r²SCAN predicts that Li7IrO6 [R3] has a spacing between the uppermost valence band and the next one of like spin of 0.26 eV. r²SCAN gives BaSc(BO3)2 [C2/c] a spacing between the uppermost valence band and the next one of like spin of 0.00 eV and an absolute energy difference between the majority- and minority-spin VBMs of 0.26 eV.